## Nb3VAu3 (P-6m2)
PET-OMat-S (machine-learned potential) results
remark: not the ground state; doubtful: the cell and its end members may not have kept one structure
formation energy referenced to the P6/mmm phases of Nb4Au3 and V4Au3: 37.54 meV/atom